Calculated properties

Calculations on Al₄PtNiRh₂ (space group Amm2, orthorhombic) (P = 10 GPa) with HSE06 yield a calculated band-gap energy of 0.00 eV. With HSE06, we obtain for arsenopyrite-type IrN₂ (-1.5% biaxial strain parallel to (100)) a calculated band-gap energy of 1.11 eV. With PBEsol+DMFT, we obtain for Ir2AgRu4 (space group Imm2) (at 6 GPa) a calculated band-gap energy of 0.00 eV. With HSE06, we obtain for GaMn₆ZrGe₅ (space group P-6m2, hexagonal) a calculated band-gap energy of 0.00 eV. Calculations on AgZrGe₂ (space group P4/nmm, tetragonal) with HSE06 yield a calculated band-gap energy of 0.00 eV. Calculations on Fe₂LaGe (space group P6₃/mmc, hexagonal) with LDA yield a calculated band-gap energy of 0.00 eV. With HSE06, we obtain for Pb₅S₂I₆ (space group C2/m, monoclinic) a calculated band-gap energy of 2.46 eV. In the lab, it shows an optical gap of 2.0 eV (single crystal, 298 K, approximate value, reflectance). With LC-ωPBE, we obtain for AuK₂I₃Br₂ (space group P-1, triclinic) a calculated band-gap energy of 4.55 eV.